At the MACE-MPA-0 (machine-learned potential) level, rhombohedral Ba<sub>2</sub>Rh<sub>2</sub>Zn [R-3m] shows a formation energy from the elements of -0.29 eV/atom.
At the GGA-PBEsol level, PdCoIn4 [P4/mmm] shows a stiffness matrix element C33 of 140.0 GPa, a stiffness matrix element C44 of 33.20 GPa, a ν (Hill average) of 0.343, a v<sub>L</sub> (polycrystal) of 4.059 km/s, a shear sound speed (polycrystalline) of 1.984 km/s and a Debye characteristic temperature from elastic data of 243.7 K.
According to r2SCAN meta-GGA, Zr<sub>Ti</sub> in a sheet of Cl<sub>2</sub>Ti (1 in 12) has an ionization potential of 4.37 eV.
According to WC, a (001) slab of cubic PoSe<sub>3</sub> [Im-3m] (14.7 Å film) has an electron work function of 5.06 eV.
According to MACE-MPA-0 (machine-learned potential), a (100) slab of tetragonal CaMgP [I4/mmm] (8.2 Å film) has a specific surface energy of 0.80 J/m2.
At the PBEsol+DMFT level, orthorhombic LiO<sub>2</sub>Ru [Pnnm] shows a largest lasting magnetic moment of any d shell in the paramagnetic regime of 0.263 Bohr magnetons, a largest instantaneous d-electron local moment of 1.366 Bohr magnetons and a quasiparticle mass enhancement of 1.342.
According to r2SCAN+D3(BJ), Zr<sub>i</sub><sup>0</sup> in hexagonal C<sub>2</sub>MgZr<sub>3</sub> [P6<sub>3</sub>/mmc] (36-atom cell, from the pure elements) has a defect formation energy of 0.54 eV.
According to r2SCAN meta-GGA, a (010) slab of monoclinic BCuSSe [Cc] (14.4 Å film) has a specific surface energy of 0.35 J/m2.